{"compound": "VNiGe (0 1 0)", "space_group": "Pnma", "system": "3.6 Å thick layer", "method": "hybrid DFT (HSE06)", "density of states within about 0.2 eV of the Fermi energy [states/eV per atom]": 0.342}